crystal & space group & system & functional & remark & result \\
\hline
Zn2SnO4 & P4122 & Pd on Sn's site & HSE06 & - & distance from the Pd atom to its nearest neighbour, O (charge -1) 2.01 Å; displacement of the Pd atom from the lattice site (charge -1) 0.03 Å \\
ferroelectric LiTaO3 & R3c & Pd on Ta's site & HSE06 & - & distance from the Pd atom to its nearest neighbour, O (charge -4) 2.17 Å; displacement of the Pd atom from the lattice site (charge -4) 0.10 Å; distance from the Pd atom to its nearest neighbour, O (charge -5) 2.03 Å; displacement of the Pd atom from the lattice site (charge -5) 1.33 Å \\
TiZrPb$_2$O$_6$ & R3m & substitutional Pd impurity at the Zr site & r2SCAN & this charge state isn't settled & distance from the Pd atom to its nearest neighbour, O (charge -4) 1.99 Å; displacement of the Pd atom from the lattice site (charge -4) 1.17 Å \\
tetragonal perovskite TiBaO$_3$ & - & substitutional Pd impurity at the Ba site & r2SCAN & the perfect host is probably unstable at 0 K & distance from the Pd atom to its nearest neighbour, O (charge -1) 2.20 Å; displacement of the Pd atom from the lattice site (charge -1) 0.57 Å; distance from the Pd atom to its nearest neighbour, O (charge -2) 2.62 Å; displacement of the Pd atom from the lattice site (charge -2) 0.50 Å \\
ZrHfO$_4$ & P-1 & substitutional Pd impurity at the Zr site, chemically ordered alloy & r2SCAN & - & distance from the Pd atom to its nearest neighbour, O (charge -2) 1.97 Å; displacement of the Pd atom from the lattice site (charge -2) 0.79 Å; distance from the Pd atom to its nearest neighbour, O (charge -3) 2.07 Å; displacement of the Pd atom from the lattice site (charge -3) 0.80 Å; distance from the Pd atom to its nearest neighbour, O (charge -4) 1.97 Å; displacement of the Pd atom from the lattice site (charge -4) 1.26 Å \\
Al$_5$Y$_3$O$_{12}$ garnet & - & substitutional Pd impurity at the Al site, 16a site, CN = 6 (O), d$_{avg}$ = 1.92 Å & DD-RSH-CAM & - & distance from the Pd atom to its nearest neighbour, O (charge -2) 2.24 Å; displacement of the Pd atom from the lattice site (charge -2) 0.00 Å; distance from the Pd atom to its nearest neighbour, O (charge -3) 2.05 Å; displacement of the Pd atom from the lattice site (charge -3) 1.06 Å \\